Calculated properties

Compound, Symmetry, Functional, Result
IrGe, "P4/nmm, tetragonal", PBEsol, "density of states within about 0.2 eV of the Fermi level 0.771 states/eV per atom; mean Fermi velocity 4.262 10⁵ m/s; Drude plasma energy (mean over directions) 5.608 eV; Drude plasma energy (in the basal plane) 6.133 eV; Drude plasma energy (along c) 4.373 eV; resistivity times mean free path, ρλ (mean over directions) 8.056 10⁻¹⁶ Ω m²"
AgHg₂GaO₄, "I-42m, tetragonal", LAK, density of states within about 0.2 eV of the Fermi level 0.285 states/eV per atom